LDA gives Sc-doped monoclinic HfO₂ (P21/c) with Sc on 6.25% of cation sites and charge-compensating vacancies on 1.56% of O sites (epitaxially strained to the (001) plane of the polar phase at +2% biaxial strain, in its own lowest-energy orientation, single Hf₃₀Sc₂O₆₃ SQS) (remark: not checked against measurements) a total energy difference with respect to the Pca2_1 ferroelectric film of -82.7 meV per formula unit.
HSE06 on r2SCAN+rVV10 geometries predicts that antipolar orthorhombic (Pbca) ZrO₂ doped with 6.25 cat.% Nd, charge-compensated by oxygen vacancies on 1.56% of the O sites (epitaxially strained to the (111) plane of the polar phase at -2% biaxial strain, in its own lowest-energy orientation, single Zr₃₀Nd₂O₆₃ SQS) (remark: not checked against measurements) has a total energy difference with respect to the Pca2_1 ferroelectric film of 4.1 meV per formula unit.